Computed values

With BEEF-vdW, we obtain for C12H12Br2Cl2CuN2 in P-1 (+3% (001) biaxial strain) a net moment of 0.03 μB/atom.
Calculations on FeNTi in P4/nmm (udud magnetic order) with AM05 yield a net moment of 0.00 μB/atom.
With r2SCAN+rVV10, we obtain for ordered WVS0.5Te3.5 in P3m1 a net moment of 0.16 μB/atom.
Calculations on CoPtPdCu in P4mm (spins 120° spiral) with AM05 yield a net moment of 0.00 μB/atom.
With r2SCAN, we obtain for F6MoNa in Fm-3m a net moment of 0.12 μB/atom.
Calculations on MnN2Sc6Zn in R32 with MS-PBEl yield a net moment of 0.43 μB/atom.
Calculations on Co8Ir in I4/mmm with r2SCAN yield a net moment of 1.74 μB/atom.
Calculations on Cd3Cu2Mn3 in Immm with PBEsol yield a net moment of 1.36 μB/atom.
Calculations on NaTbSe2 in R-3m (+3% biaxial strain in the (11-20) plane) with PBEsol yield a net moment of 1.50 μB/atom.
With BEEF-vdW, we obtain for Co5Cu3 in R-3m a net moment of 1.02 μB/atom.
Calculations on manganese carbonate in P2/c (parallel spin alignment) with SCAN+rVV10 yield a net moment of 1.00 μB/atom.
Calculations on Ba2NiP2 in I4/mmm with PBEsol+SOC yield a net moment of 0.22 μB/atom.